LAK with a full core hole on r2SCAN geometries predicts that an O atom (neighbours Ga at 1.83 Å (which has 4 O), Ga at 1.84 Å (4 O), Zn at 1.99 Å (4 O)) in a-InGaZnO4 at a low density of 4.75 g/cm³ (defect-free, quenched sample 1, 1 eV broadening, energy scale calibrated to ZnO's measured peak) (remark: not checked against measurements; a learned potential made the glass) has a peak cross-section of the O K-edge absorption (the only peak) of 1.17 Mb.